Calculated properties

compound	case	theory	remark	result
substrate-free (100) film of beta-Ga2O3 (C2/m) made up of 6 cationic layers	orientation referred to a 12.2 Å × 3.0 Å × 5.8 Å cell, 2×1 periodic cell, after adsorption of 5 H2O per 35 Å² on each face	r2SCAN+rVV10	not checked against measurements; some molecules are loosely bound and turn easily; sensitive to the arrangement of H	effective coordination number in cation layer 1 (counted from the face with the higher vacuum level) 4.8; effective coordination number in cation layer 2 (counted from the face with the higher vacuum level) 4.9; effective coordination number in cation layer 3 (counted from the face with the higher vacuum level) 4.9; effective coordination number in cation layer 4 (counted from the face with the higher vacuum level) 4.9; effective coordination number in cation layer 5 (counted from the face with the higher vacuum level) 4.9; effective coordination number in cation layer 6 (counted from the face with the higher vacuum level) 4.8
freestanding (100)-oriented film of rocksalt GaN (Fm-3m, 8 cation layers thick)	2×2 in-plane cell, uptake of 2 H2O per face per 36 Å²	r2SCAN+rVV10	not checked against measurements; it may have no barrier to the lower form; only metastable	effective coordination number in cation layer 1 (counted from the surface, mean of both faces) 4.2; effective coordination number in cation layer 2 (counted from the surface, mean of both faces) 5.8; effective coordination number in cation layer 3 (counted from the surface, mean of both faces) 6.0; effective coordination number in cation layer 4 (counted from the surface, mean of both faces) 6.0
a free-standing (0001) film of 6 cation layers cut from wurtzite (P63mc) ZnO	2×2 cell, with 3 × (NH2⁻ added on the positive face and H⁺ added on the negative face) per 36 Å² cell	r2SCAN+rVV10	not checked against measurements; the relaxation didn't fully converge	effective coordination number in cation layer 1 (counted from the polarization's positive face) 4.4; effective coordination number in cation layer 2 (counted from the polarization's positive face) 3.9; effective coordination number in cation layer 3 (counted from the polarization's positive face) 4.0; effective coordination number in cation layer 4 (counted from the polarization's positive face) 4.0; effective coordination number in cation layer 5 (counted from the polarization's positive face) 3.9; effective coordination number in cation layer 6 (counted from the polarization's positive face) 3.8